First-principles data

Within LDA on r2SCAN+rVV10 geometries, yttrium on the hafnium sublattice at the 90-degree head-to-tail (011) domain wall in Pca21-phase HfO2 (a twin that exchanges b and c, by the operation (a,c,b), charge -1, defect at (0, 0, 0) of the non-polar parent's cell, one defect per 74 Å² of wall, wall moving with oxygen staying in its cation tetrahedron) (remark: not checked against measurements; the periodic cell distorts the wall's potential step; uncorrected for its images' field, which can attract the wall) is found to have an energy barrier for the DW to step through the point defect, easy direction of motion of 0.021 eV, an activation energy of the single wall step that crosses the defect, taken in the harder direction of 0.193 eV, an overall activation energy for the domain wall to cross the defect, easier direction of 0.273 eV and an E_a for domain-wall motion past the defect (overall, hard direction) of 0.314 eV.

As substituting for O in beta-Ga2O3 (C2/m, no. 12) (on the O site with 4 Ga neighbours at a mean 2.01 Å, net spin 0 μB at charge +3 and 1 μB at charge +2, in a metastable form at charge +2) was studied in DD-r2SCAN (remark: it has rearranged away from the named sites; one charge is never the lowest (negative U); the host also self-traps holes; such values missed their lab check), where its free-to-bound emission linewidth at 0 K (hole capture in charge state +2) equals 0.63 eV.

Within harmonic transition-state theory on rev-vdW-DF2, the elementary step CH2OH* + * → CH2* + OH* on Ru(10-11) (remark: this method missed its lab check on barriers) is found to have a log10(k_1/s⁻¹), forward step, T = 200 °C of 8.7, a log10(k_1/s⁻¹), forward step, T = 300 °C of 9.5, a log10(k_1/s⁻¹), forward step, T = 400 °C of 10.0 and a lg(k_rev/s⁻¹) at 300 °C, site-normalised, unit coverages of -1.9.

Within r2SCAN+rVV10, a surface Mo atom (bonded to 10 Mo, and to Mo and Cl of the adsorbate; level with the adsorbate-free surface's top heavy atom; one of 3 alike) beside the adsorbed product of the step MoCl4* → MoCl3* + Cl* (earlier: MoCl5 dissociates at its bond to Cl) on bare (110)-oriented molybdenum surface (coverage 0.89 per nm²) (remark: the product may have lower forms) is found to have a minimum Mo–Mo bond length of 2.66 Å, a length of the longest molybdenum–molybdenum bond of 3.20 Å, a d(Mo–Mo) to the adsorbate of 2.51 Å and a Mo–Cl bond length to the adsorbate of 2.54 Å.

gaseous TiMeCl2 (name: dichloro(methyl)titanium) was studied in ωB97M-V//ωB97X-D3(BJ), where its weight of Ti-centered 3d orbitals in the vertical-ionization hole orbital equals 76 %, its weight of Ti-centered 4s orbitals in the vertical-ionization hole orbital equals 12 %, its weight of the vertical-ionisation hole orbital outside the span of the occupied free-atom shells equals 6 % and its root-mean-square radius of the orbital emptied on vertical ionisation equals 1.2 Å.

Within LAK on r2SCAN geometries, an O atom (bonded to 3 In and 1 Zn; 3.30 Å from the defect) at interstitial H (charge +1; as a hydroxyl; nearest metals Zn at 2.6 Å, In at 2.7 Å, In at 2.7 Å, In at 2.9 Å and Zn at 2.9 Å) in amorphous indium gallium zinc oxide with an atomic ratio of In:Ga:Zn = 5:1:6 (remark: such values missed their lab check; a learned potential made the glass) is found to have a ¹⁷O NMR quadrupolar coupling parameter C_Q of -2.09 MHz.

Within rev-vdW-DF2, Cl in place of one Ir atom 4.6 Å below the stepped Ir(211) surface (remark: this method missed its lab check on pure metals) is found to have a ΔE for host + HCl(g) → host with Cl replacing one Ir + ½ H2(g) + Ir(s) of 4.80 eV.

initially bare InP(110), after adsorbing 2.0 HCl per nm² (1.47 nm² cell) was studied in r2SCAN+rVV10, where its q_In from Bader analysis before modification, averaged over surface In that will bond to 1 added Cl equals 0.87 e, its mean atoms-in-molecules (AIM) Bader charge after the modification for surface In having 1 added Cl in its coordination shell equals 1.15 e, its mean In–P back-bond length before modification, for back bonds that stay intact, surface In bonded to 1 of the added Cl equals 2.512 Å and its avg. In-P back bond length, modified surface, intact bonds, surface In with 1 added Cl equals 2.556 Å.

Within ωB97M-V//ωB97X-D3(BJ), gaseous TaCl2(OtBu) (name: (tert-butoxo)dichlorotantalum) (remark: not checked against measurements; spin-contaminated) is found to have an adiabatic ionization energy (AIE) of 6.75 eV.

Within LAK on r2SCAN geometries, an O atom (bonded to 1 In and 2 Ga at 1.80 to 2.05 Å) in amorphous In-Ga oxide (In:Ga = 1:1) (defect-free, quenched sample 1) (remark: such values missed their lab check; a learned potential made the glass) is found to have a ¹⁷O NMR quadrupolar coupling parameter C_Q of 5.33 MHz.

gaseous Co(O2CH) (name: (formato)cobalt) was studied in binary-encounter-Bethe (BEB) theory on Hartree-Fock orbitals with an ωB97M-V threshold (remark: not checked against measurements; Hartree-Fock's electronic state may differ from DFT's), where its peak electron-impact TICS equals 7.25 Å² and its E(σ_max) for electron-impact ionization equals 96 eV.

an O vacancy near the interface of La-doped HfO2/SiO2 on Si(001) (1.8 Å into the amorphous HfO2 from interface 2, the first interface of SiO2 with HfO2, total charge +1, reaction: H in the O vacancy → the vacancy + H on a nearby anion) was studied in r2SCAN (remark: one path at one site in one model; the products have a lower arrangement; only H's modes are counted; not checked against measurements), where its change in forward barrier height due to zero-point energy, for hydrogen equals 0.009 eV, its zero-point energy contribution to the forward reaction barrier for deuterium equals 0.006 eV, its ΔZPE of the reverse barrier with hydrogen equals -0.086 eV, its zero-point energy correction to the reverse barrier for deuterium equals -0.061 eV, its ZPE correction to the reaction energy (H) equals 0.094 eV and its ZPE correction to the reaction energy (D) equals 0.067 eV.

Within r2SCAN+rVV10, trimethyl(pyrrolidino)silane adsorbed on bare RuO2(110) (coverage 0.85 per nm², intact) (remark: this method missed its lab check; the slab's magnetism is unchecked; the slab's magnetism is probably much exaggerated; at best metastable, as a reacted form is lower in r2SCAN+rVV10) is found to have a ΔE_ads (negative means binding) of -1.82 eV.

Within ωB97M-V//ωB97X-D3(BJ), the gas-phase dissociation SiMe(NCO)⁺ → Si(NCO)⁺ + CH3 (remark: not checked against measurements) is found to have a dissociation energy (T = 0 K) of 1.61 eV.

The band of the bend of OH bonded to Si (mixed with the Si-O stretch of OH bonded to Si; one mode per cell) at the reacting site before the step O-H* + HfCl4 → O-HfCl3* + HCl on dehydrated surface of amorphous SiO2 with strained, exposed silicon sites and free OH groups at 1.4 nm⁻² (1.5 nm² cell) was studied in rev-vdW-DF2 (remark: such values missed their lab check in r2SCAN+rVV10; one small patch, and a learned potential made the glass), where its ω_harm equals 835 1/cm.

ZrTe (P-6m2, no. 187) was studied in PBEsol + Boltzmann transport with electron-phonon scattering (remark: the same calculation in r2SCAN missed its lab check on Hall coefficients for a constant mean free path; its Fermi surface is small, so slight doping could change this greatly; may not be converged), where its low-field Hall coefficient R_0 for H ∥ a at T = 295 K equals 878 ×10⁻¹⁰ m³/C, its low-field ordinary Hall coefficient R_H at 295 K for B ∥ c equals 163 ×10⁻¹⁰ m³/C, its directionally averaged low-field Hall coefficient R_0 at T = 295 K equals 640 ×10⁻¹⁰ m³/C and its 295 K Hall mobility calculated from directional means (phonon scattering only) equals 1700 cm²/Vs.

O_i in amorphous InGaZnO4 (at a site where it rests at charge 0 as a peroxide ion, with O bonded to Ga at 1.91 Å, In at 2.63 Å, and O bonded to In at 2.17 Å, In at 2.24 Å, Fermi level at the conduction band minimum, against ½O2) was studied in r2SCAN (remark: a learned potential made the glass; not checked against measurements, and a related check on crystals missed; one site in one model), where its charged-state formation energy (q = 0) equals 0.45 eV.

Ge-doped m-ZrO2 (P21/c), 6.25 cat% Ge (stress-free, one quasi-random Zr30Ge2O64 cell) was studied in HSE06 on r2SCAN+rVV10 geometries (remark: not checked against measurements), where its ΔE relative to the polar Pca2_1 phase equals -55.8 meV per formula unit.

A Ga atom (bonded to 4 O; 3.79 Å from the defect) at interstitial H (charge -1; as H on metal; nearest metals Zn at 1.7 Å, Zn at 1.7 Å, In at 3.0 Å, In at 3.2 Å and Ga at 3.3 Å) in amorphous In-Ga-Zn oxide (In:Ga:Zn = 3:1:2) was studied in HSE06 on r2SCAN geometries (remark: such values missed their lab check; a learned potential made the glass; the structure isn't a minimum in HSE06; usually not the lowest form at this charge; includes a lasting rearrangement of the glass), where its ⁷¹Ga quadrupole coupling C_Q (eQV_zz/h) equals -13.8 MHz.

the elementary step MoF6* → MoF5* + F* on β-Mo2N(001) (Mo/N termination) was studied in optB88-vdW//rev-vdW-DF2 (remark: the same calculation in rev-vdW-DF2 missed its lab check; the barrier may be too low, as DFT didn't follow the whole path), where its energy barrier for the surface reaction from the adsorbed initial state equals 0.18 eV and its E_a,app (from the gas-phase reactant) equals -3.87 eV.

gaseous YCl3(SMe2) (name: trichloro(dimethyl sulfide)yttrium) was studied in B2GP-PLYP-D3(BJ)//ωB97X-D3(BJ) (remark: not checked against measurements; not a one-electron transition, so may not be a spectrum's first strong band), where its VDE (anion optimizes to a loose complex of fragments) equals 4.85 eV.

Within BEEF-vdW on rev-vdW-DF2 geometries, an ordered monolayer of the thiol C18H38S (R-SH → RS* + ½ H2, R = octadecyl) on bare (111)-oriented gold surface (remark: not checked against measurements; without the metal adatoms that real thiolates bind; without the herringbone reconstruction; a small difference, which magnifies errors) is found to have an incremental reaction energy per added molecule (3.92 → 4.58 nm⁻², negative if exothermic) of -2.1 eV and an incremental reaction energy per added molecule (4.58 → 5.49 nm⁻², negative if exothermic) of 0.5 eV.

Within HSE06, Ni4CaB (P6/mmm, no. 191) (r2SCAN structure) is found to have a resistivity–mean free path product for transport along a, constant-λ approximation of 17.8 ×10⁻¹⁶ Ω m², a ρλ along the c axis at constant λ of 18.1 ×10⁻¹⁶ Ω m² and a constant-mean-free-path ρλ (harmonic mean over the three principal axes) of 17.9 ×10⁻¹⁶ Ω m².

An O atom (bonded to 2 In and 1 Ga; 2.50 Å from the defect) at an O vacancy holding one H (charge -1; as H on metal; the missing O was bonded to 2 In and 1 Ga; nearest metals Ga at 1.5 Å, In at 2.0 Å, In at 2.4 Å, Ga at 3.0 Å and Ga at 3.4 Å) in amorphous In-Ga mixed oxide with a molar In-to-Ga ratio of 1:2 was studied in r2SCAN (remark: such values missed their lab check; a learned potential made the glass; metals trap two of the electrons, and in HSE06 such forms are almost never as stable as charge +1), where its ¹⁷O NMR quadrupolar coupling parameter C_Q equals 6.17 MHz and its asymmetry parameter of the nuclear quadrupole interaction equals 0.24.

Within r2SCAN+rVV10, wurtzite GaN alloyed with Gd at 16.7% of the cation sites ((0001) film at +1% biaxial strain, one quasi-random Ga40Gd8N48 cell, single domain) is found to have a frozen-ion piezoelectric stress coefficient e33 of -0.84 C/m², a relaxed-ion minus clamped-ion piezoelectric constant e33 of 2.25 C/m² and a clamped-ion elastic modulus C33 of 378 GPa.

the reaction SiHOCH(CH2N(CH3)2)(CH3)* → dmap* + SiH* on Ni/Si-terminated NiSi(010) (axes b < a < c) (dmap: 1-dimethylamino-2-propoxide) was studied in optB88-vdW//rev-vdW-DF2 (remark: not checked against measurements), where its surface reaction energy ΔE, each adsorbate in its own cell equals -0.40 eV.

An O atom (bonded to 1 In and 2 Ga; 2.82 Å from the defect) at interstitial H (charge +1; as a hydroxyl; nearest metals Zn at 2.4 Å, In at 2.6 Å, In at 2.6 Å, Ga at 2.9 Å and Ga at 3.0 Å) in amorphous In-Ga-Zn oxide (In:Ga:Zn = 1:2:1) was studied in HSE06 on r2SCAN geometries (remark: such values missed their lab check; a learned potential made the glass), where its ¹⁷O NMR quadrupolar coupling parameter C_Q equals 5.72 MHz.

the gas-phase ion-pair formation e⁻ + Sb(OMe)2 → Sb(OMe)⁻ + OCH3⁺ (rearranged) + e⁻ was studied in ωB97M-V//ωB97X-D3(BJ) (remark: not checked against measurements), where its 0 K thermochemical limit for the reaction equals 8.82 eV.

Within PBEsol, the band of the bend of OH bonded to Ge (one mode per cell) at the reacting site after the step H2O(g) → OH* + H* (at the two atoms of one dimer (bare Ge and bare Ge)) on otherwise H-covered Si(001)-2×1 (2.4 nm² cell) (remark: not checked against measurements; the product may have lower forms) is found to have an infrared band strength per cell for out-of-plane polarisation of 34 km/mol.

Within optB88-vdW//r2SCAN+rVV10, the reaction SiHCl3 → SiHCl2* + Cl* (opening one of the surface's Si-Ge bonds) on Cl/Si0.5Ge0.5(100)-(2×1) (two Cl per dimer, one on each atom) (1.22 nm² cell) (remark: r2SCAN+rVV10 missed its lab check on barriers; a lower path may exist; one random arrangement of the alloy) is found to have an activation energy E_a referenced to the adsorbed state of 2.53 eV and an E_TS relative to the separated reactants of 2.15 eV.

Within r2SCAN+rVV10, an F atom (bonded to Si of the surface; one of 3 alike) of reacted NF3 (split into N (on Co and Si) and 3 × F (on Si)) on Si-terminated bare CoSi2(111) surface (outermost trilayer Si-Co-Si) (coverage 0.91 per nm²) (remark: other products may be lower) is found to have a F–Si bond length to the surface of 1.60 Å and a vertical offset Δz from the highest non-H atom of the pre-adsorption surface of 1.5 Å.

The reaction O-H* + PCl3 → O-PCl2* + HCl on amorphous Si2N2O surface terminated with 1.7 NH2, 3.4 OH and 3.4 NH groups per nm² (1.18 nm² cell) was studied in rev-vdW-DF2//r2SCAN+rVV10 (remark: r2SCAN+rVV10 missed its lab check on barriers; its edge-sharing tetrahedra may be unusually reactive; one patch of a glass that a learned potential made; the slab has a lower form), where its activation energy E_a referenced to the adsorbed state equals 0.93 eV and its E_TS relative to the separated reactants equals 0.42 eV.